Computed values

An In atom (bonded to 4 O and 1 H; to 5 O without the defect; 1.84 Å from the defect) at interstitial H (charge -1; as H on metal; nearest metals Ga at 1.7 Å, In at 1.8 Å, Ga at 2.7 Å, In at 3.1 Å and Ga at 3.3 Å) in amorphous ternary oxide containing indium and gallium in a mole ratio of 1 to 1 was studied in HSE06 on r2SCAN geometries (remark: such values missed their lab check, which had only other elements; a learned potential made the glass; usually not the lowest form at this charge; includes a lasting rearrangement of the glass), where its indium-115 quadrupolar coupling C_Q equals -287 MHz. Re on Al's site in wurtzite AlN (P63mc) (charge +3, spin 1/2, about Cs symmetry, nucleus: Al with 4 N at 1.85 to 2.01 Å, 3.22 Å from the atom with the most spin, mean of 2 alike) was studied in r2SCAN on HSE06 geometries, where its aluminum-27 nuclear quadrupole coupling eQV_zz/h equals 11.5 MHz and its Voronoi spin population of the atom equals 0.005 electrons. Within PBEsol ΔSCF on r2SCAN geometries, the magnesium–scandium complex (MgHf–ScHf) in ordered Hf₀.₅Zr₀.₅O₂ (Pc) (polar orthorhombic phase, Hf and Zr in alternate (001) planes, charge -1, atom: Sc with 7 O at 2.10 to 2.37 Å, part of the defect) (remark: such values missed their lab check, which had only other elements) is found to have a Sc 2p core-level binding energy shift relative to substitutional Sc on the Hf site in charge state -1 of 0.02 eV. Within DD-RSH-CAM, Na on Cd's site in zinc-blende CdTe (F-43m) (remark: a lower state may be missing; a charge may not be stable; a further charge may be stable; this method missed its lab check) is found to have a highest stable charge q of 1 e and a lower limit of the stable charge states of -1 e. Within r2SCAN molecular dynamics, the recoil ejection of MoCl from the surface of initially bare Mo(100), then modified (added Cl: 2.5 per nm²) (kick along the outward normal to the group MoCl as a whole with ligands that it shared with its neighbours, which has 9 Mo-Mo and 1 Cl-Mo bonds to the surface and whose Mo lies 2.12 Å below the highest atom, 0.79 nm² cell at 0 K, one trajectory after a recoil of 8.093 eV) is found to have a local moment μ(MoCl) (within atomic spheres, t = 177.6 fs) of 3.94 Bohr magnetons and a local moment μ(MoCl) (within atomic spheres, t = 226.72 fs) of 4.04 Bohr magnetons. The band of the rock of CH3 bonded to Al and Ru (the lower in wavenumber of 2 such; one mode per cell) at the reacting site after the step AlMe3 → AlMe2* + Me* on bare Ru(0001) (1.0 nm² cell) was studied in rev-vdW-DF2 (remark: not checked against measurements; the product may have lower forms), where its per-cell infrared absorption intensity for light polarized normal to the surface equals 3.1 km/mol. Within LDA on r2SCAN+rVV10 geometries, a shorted capacitor of polar (Pca21) HfO2 (001) between Ru(0001) electrodes (8 cation planes thick, hcp Ru strained to fit the film, abrupt single-domain model, polarization counted from cubic fluorite) (remark: the same calculation in r2SCAN+rVV10 missed its lab check; the electrode is strained by up to 6.4%; includes any change in the interface's bonding) is found to have a switching-induced shift of the electron injection barrier (P away from minus toward the electrode) of -0.46 eV. The reaction Si-O + H2 → Si-H + H-O of one molecule with one Si-O bond in a-SiOₓ (x = 1.5, Si₄₄O₆₆ model) (one site chosen for a low TS energy: bond length 1.66 Å, Si under attack bound to 2 O and 2 Si, departing O bound to 2 Si, ∠Si–O–Si = 147°) was studied in r2SCAN+rVV10 (remark: the glass is a bond-switching model), where its zero-point energy correction to the pre-reaction complex energy (relative to the free gas and the empty glass) equals 0.05 eV, its ZPE correction to the TS energy (relative to the gas-phase molecule and the empty glass) equals 0.09 eV and its change in zero-point energy on reaction (from the free molecule and the empty glass) equals 0.22 eV.